Calculated properties

Calculations on polar orthorhombic (Pca21) Hf₀.₅Zr₀.₅O₂ ((101) film, -2% biaxial strain, Hf₁₆Zr₁₆O₆₄ SQS cell, homogeneous polarization switching via the tetragonal phase) with LDA (remark: not checked against measurements) yield a spontaneous polarization P_s (half the switched charge along c) of 61.0 μC/cm2. Calculations on Ga-doped wurtzite ZnO with Ga on 8.33% of cation sites and charge-compensating vacancies on 4.17% of cation sites (stress-free, one Zn₄₂Ga₄O₄₈ SQS, homogeneous ferroelectric reversal along the path through the layered-hexagonal nonpolar reference) with r2SCAN yield a spontaneous polarization P_s (half the switched charge along c) of 83.8 μC/cm2.